First-principles data

| compound | system | method | result |
|---|---|---|---|
| hexagonal GaN | N monovacancy complexed with substitutional Ge on the Ga site, charge +1, spin 1/2, about C3v symmetry, nucleus: Ga with 4 N at 1.94 to 1.95 Å, 5.2 Å from the atom with the most spin | DD-PBE0 on HSE06 geometries | ⁶⁹Ga quadrupolar coupling constant CQ -1.21 MHz; net spin within the atom's Voronoi cell 0.005 electrons |
| β-Ga₂O₃ | substitutional Si on the Ga site complexed with substitutional Li on the Ga site, charge 0, spin 1/2, on the Ga site with 4 O at a mean 1.84 Å and the Ga site with 4 O at a mean 1.84 Å, about C1 symmetry, nucleus: Ga with 4 O at 1.83 to 1.87 Å, 3.34 Å from the atom with the most spin | HSE06 hybrid DFT | ⁶⁹Ga quadrupolar coupling constant CQ 16.4 MHz; EFG asymmetry (Vxx − Vyy)/Vzz 0.85; net spin within the atom's Voronoi cell -0.002 electrons; site-projected net spin of s character (PAW sphere) -0.001 electrons; net p-electron spin within the atom's projector augmented-wave sphere -0.001 electrons; d contribution to the site's PAW-sphere spin magnetisation 0.001 electrons |